DFT results

* SnZnO2 (P4mm): PBE+D3(BJ) (remark: without LO-TO splitting) maximum zone-center phonon frequency (no LO-TO splitting) 513 cm-1
* AlNO4 (P3121, #152), +3% shear strain between [0001] and [1-100]: DFT-PBEsol strain energy 1.122 meV atom⁻¹, shear stress 1.200 GPa
* Lu2SiO5 (P21/c, #14), -2.25% biaxial strain in the (001) plane, other dimensions held: DFT-PBE hole conductivity effective mass (directional harmonic mean) 2.132 m₀, average in-plane normal stress (+ tensile, − compressive) -9.430 GPa
* SnTiSi2O8 (Imm2, #44): DFT-PBE ρ_calc 4.933 g/cm3, mean nearest-neighbour distance 1.815 Å